rhombohedral RbLi2BiCl6 (R-3) was studied in DFT-PBEsol, where its computed electronic band gap equals 3.7 eV. Within r2SCAN+D3(BJ), tetragonal MgAu2F12 (P-4m2) (at 0.5 gigapascals) is found to have a length of lattice vector a of 5.900 angstrom, a c-axis lattice parameter of 6.347 angstrom, a density of 4.857 g/cc, a mean NN distance of 1.945 angstrom, a distance from fluorine to the closest atom in its first coordination shell of 1.902 angstrom and a distance from F to its farthest first-shell neighbor of 1.932 angstrom. Within PBEsol+DMFT, γ-TiAl (P4/mmm) is found to have a computed electronic band gap of 0.0 eV. Measurements on TiAl (phase not stated) find a band gap of 0 eV (metallic, no gap). Sc4CoPd2Zn (R-3m) was studied in MACE-MPA-0 (machine-learned potential), where its Hill-averaged shear modulus G_H equals 36.06 GPa, its modulus of elasticity (Hill average) equals 95.37 GPa, its elastic stiffness coefficient c11 equals 136.9 GPa, its elastic stiffness coefficient c12 equals 71.77 GPa, its elastic stiffness coefficient c13 equals 58.97 GPa and its elastic stiffness coefficient c33 equals 151.7 GPa.